{"compound": "VMnFeGe", "space_group": "F-43m", "method": "DFT-r2SCAN", "net spin moment [μ_B/atom]": 0.00}
{"compound": "K3LiPa2S6", "space_group": "C2/m", "method": "r2SCAN+rVV10", "net spin moment [μ_B/atom]": 0.00}
{"compound": "O21 P6 Sc1 Ta2", "space_group": "P21/c", "method": "DFT-r2SCAN", "net spin moment [μ_B/atom]": 0.03}
{"compound": "In1 Pd6 V1", "space_group": "P4/mmm", "method": "DFT-r2SCAN", "net spin moment [μ_B/atom]": 0.00}
{"compound": "Au1 Co1 Sc2", "space_group": "P4/mmm", "method": "DFT-r2SCAN", "net spin moment [μ_B/atom]": 0.29}
{"compound": "Al3 Pt12 V1", "space_group": "P4/mmm", "method": "DFT-r2SCAN", "net spin moment [μ_B/atom]": 0.00}
{"compound": "As2 Np1 O8 Rb1", "space_group": "R-3", "method": "r2SCAN+U", "net spin moment [μ_B/atom]": 0.17}
{"compound": "Rb2KPuO5", "space_group": "Immm", "method": "DFT-r2SCAN", "net spin moment [μ_B/atom]": 0.00}